First-principles data

With r2SCAN+rVV10, we obtain for the N_{C}× defect in a sheet of CoC₄N₂H₄Cl₂ (26 atoms per supercell) a net spin moment of the cell of 7 μB and a largest spin moment on one atom of 2.624 μB.

Calculations on the v_{Al}× defect (site 3 of 3) in InAl₃As₄ (P3m1) (32 atoms per supercell) with HSE06 hybrid DFT (remark: doubtful) yield a net spin moment of the cell of 0.500 μB and a largest spin moment on one atom of 0.063 μB.

Calculations on the Pt_{Co} defect (site 1 of 3) in Sc₆IrCo₅ (C2/m) (1 of 15 replaced) with BEEF-vdW (remark: doubtful) yield a net spin moment of the cell of 3.236 μB.

With HSE06 hybrid DFT, we obtain for the Co_{Mg} defect in MgNi₂AuN (P4/mmm) (1 of 6 replaced) (remark: doubtful) a net spin moment of the cell of 1.829 μB and a largest spin moment on one atom of 2.036 μB.

With DFT-LDA, we obtain for the v_{As}× defect (next to 3 Al and 1 Ga) in GaAl₃As₃Sb (P3m1) (32 atoms per supercell) (remark: doubtful: the moment doesn't fit the electron count, so bands are partly filled on this k-mesh) a net spin moment of the cell of 0.664 μB and a largest spin moment on one atom of 0.049 μB.

With r2SCAN meta-GGA, we obtain for a neutral Mg-on-Y antisite (6-fold site) in MgY2O4 (Imma) (28-atom cell) a net spin moment of the cell of 1 μB and a largest spin moment on one atom of 0.120 μB.

Calculations on As substituting for O (site 3 of 3) in ZrSi2O6 (C2/c) (1 in 24) with DFT (PBEsol) yield a net spin moment of the cell of 1 μB and a largest spin moment on one atom of 0.371 μB.

Calculations on a neutral Ta-on-V antisite (site 2 of 2) in TaWV2S8 (Pmm2) (24-atom cell) with HSE06 hybrid DFT (remark: doubtful: the cells may be in different spin or electronic states, so their differences needn't come from the stated change) yield a net spin moment of the cell of 4.495 μB.